Calculated properties

## K2NiF4-type Sr2MoO4, +0.8% equibiaxial strain in (100)
SevenNet-l3i5 (machine-learned potential) results
energy relative to the unstrained cell: 1.398 meV/atom
mean in-plane stress, positive in tension: 1.852 GPa

## rhombohedral Ta3NbC4 (#166), -1.5% equibiaxial strain in (0001)
LDA results
remark: doubtful
energy relative to the unstrained cell: 10.06 meV/atom